Calculated properties

GaAs [F4̄3m], under a constant hydrostatic pressure of 8 GPa, in tension along [100], other stresses relaxed, stress and strain counted from the hydrostatic state | r2SCAN meta-GGA (remark: past the first instability in r2SCAN) | volume strain εV in tension at ε = 25% 9.9 %
NiAl [Pm3̄m], in tension along [210], other stresses relaxed | r2SCAN meta-GGA (remark: past the first instability in r2SCAN) | volume strain εV in tension at ε = 30% 8.8 % | volume strain εV in tension at ε = 32.5% 10.0 % | volume strain εV in tension at ε = 35% 11.1 % | volume strain εV in tension at ε = 37.5% 12.3 % | volume strain εV in tension at ε = 40% 13.5 % | volume strain εV in tension at ε = 42.5% 14.7 %
Mo [Im3̄m], ordered alloy with Mn on 1 of 16 Mo sites, neutral Mo15Mn cell of symmetry Pm-3m, in tension along [100], other stresses relaxed | r2SCAN meta-GGA | volume strain εV in tension at ε = 13.4% 5.2 % | volume strain εV in tension at ε = 15% 5.4 % | volume strain εV in tension at ε = 17.5% 5.3 %
NbN [Fm3̄m], in uniaxial strain normal to (111), lateral lattice held | r2SCAN meta-GGA (remark: in r2SCAN the structure is unstable, or nearly so, even before it's strained) | volume strain εV in tension at ε = 54% 54.0 % | volume strain εV in tension at ε = 57% 57.0 % | volume strain εV in tension at ε = 60% 60.0 %
GaSb [F-43m], in shear on (110) along [1-10], other stresses relaxed | r2SCAN meta-GGA | relative volume change at 1.4% shear strain 0.0 % | relative volume change at 3.5% shear strain 0.0 % | relative volume change at 7% shear strain -0.1 % | relative volume change at 10.5% shear strain -0.2 % | relative volume change at 14% shear strain -0.3 % | relative volume change at 17.5% shear strain -0.5 %
WC [P6̄m2], WC-type structure, under a constant hydrostatic tension of 2 GPa, in shear on (0001) along [1-100], other stresses relaxed, stress and strain counted from the hydrostatic state | r2SCAN meta-GGA | relative volume change at 1.4% shear strain 0.0 % | relative volume change at 3.5% shear strain 0.1 % | relative volume change at 7% shear strain 0.4 % | relative volume change at 10.5% shear strain 0.8 % | relative volume change at 12.2% shear strain 1.1 % | relative volume change at 14% shear strain 1.5 %
CoAl [Pm3̄m], in tension along [110], other stresses relaxed | r2SCAN meta-GGA (remark: run without spin, though a magnetic state lies lower at the highest stress; past the first instability in r2SCAN) | volume strain εV in tension at ε = 12.5% 8.8 % | volume strain εV in tension at ε = 15% 10.7 % | volume strain εV in tension at ε = 17.5% 12.7 % | volume strain εV in tension at ε = 20% 14.6 % | volume strain εV in tension at ε = 22.5% 16.8 % | volume strain εV in tension at ε = 25% 18.7 %
InN [P6₃mc], wurtzite structure, in tension along [2-1-10], other stresses relaxed | r2SCAN meta-GGA | volume strain εV in tension at ε = 1% 0.3 % | volume strain εV in tension at ε = 2.5% 0.8 % | volume strain εV in tension at ε = 5% 1.5 % | volume strain εV in tension at ε = 7.5% 2.1 % | volume strain εV in tension at ε = 10% 2.4 % | volume strain εV in tension at ε = 12.5% 2.5 %
InP [F4̄3m], ordered alloy with Si on 1 of 8 In sites, neutral In7SiP8 cell of symmetry F-43m, in shear on (111) along [11-2], other stresses relaxed | r2SCAN meta-GGA | relative volume change at 21% shear strain -2.5 % | relative volume change at 24.5% shear strain -3.2 % | relative volume change at 28% shear strain -4.0 % | relative volume change at 31.5% shear strain -4.9 % | relative volume change at 35% shear strain -5.8 % | relative volume change at 37.1% shear strain -6.4 %
PtAl₂ [Fm3̄m], fluorite-type structure, in shear on (111) along [1-10], other stresses relaxed | r2SCAN meta-GGA (remark: past the first instability in r2SCAN) | relative volume change at 10.5% shear strain -0.2 % | relative volume change at 11.4% shear strain -0.3 % | relative volume change at 12.2% shear strain -0.3 % | relative volume change at 14% shear strain -0.6 %
RuSi [Pm-3m], under a constant hydrostatic pressure of 4 GPa, in tension along [100], other stresses relaxed, stress and strain counted from the hydrostatic state | r2SCAN meta-GGA (remark: past the first instability in r2SCAN) | volume strain εV in tension at ε = 8.8% 4.4 % | volume strain εV in tension at ε = 10% 4.7 % | volume strain εV in tension at ε = 10.9% 4.9 % | volume strain εV in tension at ε = 12.5% 5.1 % | volume strain εV in tension at ε = 15% 5.2 %
Ti2AlC [P63/mmc], MAX-phase structure, in tension along [0001], other stresses relaxed | r2SCAN meta-GGA | volume strain εV in tension at ε = 15% 10.7 % | volume strain εV in tension at ε = 17.5% 12.7 % | volume strain εV in tension at ε = 20% 14.8 % | volume strain εV in tension at ε = 22.5% 16.9 % | volume strain εV in tension at ε = 25% 19.1 % | volume strain εV in tension at ε = 27.5% 21.3 %
Nb [Im3̄m], in tension along [111], other stresses relaxed | r2SCAN meta-GGA | volume strain εV in tension at ε = 25% 8.5 % | volume strain εV in tension at ε = 27.5% 9.7 %
Cu [Fm3̄m], ordered alloy with W on 1 of 16 Cu sites, neutral Cu15W cell of symmetry Im-3m, in tension along [110], other stresses relaxed | r2SCAN meta-GGA | volume strain εV in tension at ε = 1% 0.3 % | volume strain εV in tension at ε = 2.5% 0.7 % | volume strain εV in tension at ε = 5% 1.1 % | volume strain εV in tension at ε = 6.2% 1.2 % | volume strain εV in tension at ε = 6.9% 1.2 % | volume strain εV in tension at ε = 7.5% 1.3 %
TiAl [P4/mmm], L10 structure, in compression along [001], other stresses relaxed | r2SCAN meta-GGA (remark: past the first instability in r2SCAN) | ΔV/V0 at a compressive strain of 12% -2.9 % | ΔV/V0 at a compressive strain of 14% -2.8 %
CuI [F4̄3m], in tension along [110], other stresses relaxed | r2SCAN meta-GGA | volume strain εV in tension at ε = 15% 3.6 %